According to r²SCAN, Ti2Cu (space group I4/mmm, #139) has a density of states at the Fermi level of 0.45 per eV per atom.

At the r²SCAN level, Y2ScAl3 (space group P4/mmm, #123) shows a density of states at the Fermi level of 0.40 per eV per atom.